DFT results

With LDA, we obtain for a 2D slab of InSbSSe₂ (space group P3m1, #156) (1L) a computed smallest direct gap of 1.165 eV.